Crystal  Space group  Method  Result  lab value
PrCrO3 (praseodymium chromium oxide)  R-3c  PBEsol  density of electronic states g(E) within roughly 0.2 eV on either side of the Fermi level 1.574 states/eV per atom; spin polarization near the Fermi level 99.28 %; largest atomic spin magnetic moment 2.245 Bohr magnetons  PrCrO3 (orthorhombic perovskite, Pnma): ordered moment = 2.5 μB (for Cr, neutron diffraction)
V2TiSiC4  P3m1  MS-PBEl  density of electronic states g(E) within roughly 0.2 eV on either side of the Fermi level 0.446 states/eV per atom  -